Simulation summary

DFT-PBEsol gives Y2Ir2Zn [Immm] a mean atomic volume of 19.4 Å³/atom.
DFT-r2SCAN gives orthorhombic Mo3Ta2W3 [Pmmn, #59] (2/2 superlattice) a mean atomic volume of 16.2 Å³/atom.
DFT-r2SCAN predicts that orthorhombic O8Si2TiW [Imm2, #44] (1/1 superlattice) has a mean atomic volume of 9.3 Å³/atom.
r2SCAN0 gives IrGeP [Pmn21] a mean atomic volume of 15.6 Å³/atom.
PET-OMat-S (machine-learned potential) predicts that Na2SrSeS [P-3m1] (2 + 2 superlattice) has a mean atomic volume of 26.7 Å³/atom.
DFT-r2SCAN gives tetragonal GeNi2SiZr [I4mm, #107] (3/3 superlattice) a mean atomic volume of 14.1 Å³/atom.
DFT-PBEsol predicts that orthorhombic AuY2Zn [Pmma, #51] has a mean atomic volume of 22.1 Å³/atom.
PET-OMAD-S (machine-learned potential) gives CdZn5Se6 [R3] a mean atomic volume of 23.3 Å³/atom.
PET-OMat-S (machine-learned potential) gives trigonal CNbZr [P-3m1, #164] (2/2 superlattice) a mean atomic volume of 15.6 Å³/atom.
DFT-r2SCAN predicts that orthorhombic lead diselenide [Pnnm, #58] has a mean atomic volume of 32.0 Å³/atom.
DFT-HSE06 gives tetragonal GeNi2SiY [P4/nmm, #129] (1/1 superlattice) a mean atomic volume of 15.1 Å³/atom.
MACE-MPA-0 (machine-learned potential) predicts that YBiIn2O6 [P-3m1] (1 + 1 superlattice) has a mean atomic volume of 15.1 Å³/atom.